First-principles data

r2SCAN+rVV10 gives Zn3In2Te6 [R3] a Pugh's ratio B/G of 1.92, a longitudinal sound velocity of 3.32 km s⁻¹, a transverse elastic wave velocity vt of 1.84 km s⁻¹, a vm of 2.05 km s⁻¹, a Debye temperature of 193 K and a κph,min of 0.39 W m-1 K-1.